Within DFT (r2SCAN), Cu1 Fe2 Na1 S4 [Pc] is found to have a maximum local magnetic moment of 3.38 μB, a saturation magnetization of 0.00 T and a min(E_non-FM) − EFM of -492.4 meV per magnetic atom. Within r2SCAN+rVV10, Ni1 O4 P1 [C2/c] (remark: the magnetic order is undecided) is found to have a maximum local magnetic moment of 0.97 μB, a saturation magnetization of 0.20 T, an absolute spin polarisation at the Fermi level of 28 % and a min(E_non-FM) − EFM of 3 meV per magnetic atom. Within DFT (r2SCAN), Cu1 Mg2 Mn3 O8 [C2/m] is found to have a maximum local magnetic moment of 3.23 μB, a saturation magnetization of 0.00 T and a min(E_non-FM) − EFM of -1 meV per magnetic atom. Within r2SCAN+rVV10, EuPb2P2 [P63/mmc] is found to have a maximum local magnetic moment of 6.76 μB, a saturation magnetization of 0.00 T, an absolute spin polarisation at the Fermi level of 0.0 % and a min(E_non-FM) − EFM of 0.0 meV per magnetic atom. FeSeI [I212121] was studied in DFT (r2SCAN), where its maximum local magnetic moment equals 3.41 μB, its saturation magnetization equals 0.00 T and its min(E_non-FM) − EFM equals -457.3 meV per magnetic atom. Within DFT (r2SCAN), quadruple perovskite LaCu3Ru4O12 is found to have a maximum local magnetic moment of 0.83 μB, a saturation magnetization of 0.22 T and an absolute spin polarisation at the Fermi level of 100 %. Within r2SCAN+U, Fe1 Mg2 O6 W1 [P1] is found to have a maximum local magnetic moment of 3.88 μB, a saturation magnetization of 0.00 T and a min(E_non-FM) − EFM of -117 meV per magnetic atom. B1 Mn3 Ni1 Y1 [P6/mmm] was studied in DFT (r2SCAN), where its maximum local magnetic moment equals 3.12 μB, its saturation magnetization equals 1.31 T, its absolute spin polarisation at the Fermi level equals 4 % and its min(E_non-FM) − EFM equals 26.4 meV per magnetic atom. Within DFT (r2SCAN), YIn [P4/mmm] is found to have a maximum local magnetic moment of 0.21 μB, a saturation magnetization of 0.00 T, an absolute spin polarisation at the Fermi level of 0.0 % and a min(E_non-FM) − EFM of -6 meV per magnetic atom. Within DFT (r2SCAN), KBiFeOsO6 [R3] is found to have a maximum local magnetic moment of 3.70 μB and a saturation magnetization of 0.00 T. Within DFT (r2SCAN), RbCo2F7 [P4/mbm] is found to have a maximum local magnetic moment of 3.06 μB, a saturation magnetization of 0.00 T and a min(E_non-FM) − EFM of -50 meV per magnetic atom. Within DFT (r2SCAN), Au3 Ga1 Mn5 [C2] is found to have a maximum local magnetic moment of 4.02 μB, a saturation magnetization of 0.00 T, an absolute spin polarisation at the Fermi level of 0.0 % and a min(E_non-FM) − EFM of -307.1 meV per magnetic atom. Within hybrid DFT (HSE06), F6 Fe1 Tl1 [R-3] is found to have a maximum local magnetic moment of 4.13 μB, a saturation magnetization of 0.00 T and a min(E_non-FM) − EFM of -10 meV per magnetic atom. Within DFT (r2SCAN), Cu1 F1 Fe3 O5 [Pc] is found to have a maximum local magnetic moment of 3.73 μB, a saturation magnetization of 0.00 T and a min(E_non-FM) − EFM of -207 meV per magnetic atom. Within DFT (r2SCAN), NpOSe [P4/nmm] (remark: the magnetic order is undecided) is found to have a maximum local magnetic moment of 2.74 μB, a saturation magnetization of 0.66 T, an absolute spin polarisation at the Fermi level of 92 % and a min(E_non-FM) − EFM of 3 meV per magnetic atom. CoMnS2 [Pmc21] was studied in r2SCAN+rVV10, where its maximum local magnetic moment equals 4.05 μB, its saturation magnetization equals 0.30 T and its min(E_non-FM) − EFM equals -230 meV per magnetic atom.